Computed values

an O vacancy near the interface of SiO2 on Si(001) (model 2), 1.4 Å into the Si from interface 1, total charge 0, reaction: Si-Si + H2O → Si-OH + H-Si by r²SCAN+rVV10 (remark: one path at one site in one model; may include a change elsewhere in the stack; not checked against measurements) → ΔEIS vs. neutral site + H2O(g) -0.40 eV, energy of the transition state with respect to the neutral site plus free H2O 0.87 eV, ΔEFS vs. neutral site + H2O(g) -0.47 eV